Computed values

Compound & Space group & Functional & Shear modulus (Hill average) [GPa] & Young's modulus (Hill average) [GPa] & Elastic constant C11 [GPa] & Elastic constant C12 [GPa] & Elastic constant C13 [GPa] & Elastic constant C33 [GPa] \\
\hline
Ti3Ir2PtAl3 & P-62m & SevenNet-l3i5 (machine-learned potential) & 43.62 & 120.4 & 259.3 & 170.1 & 131.0 & 177.1 \\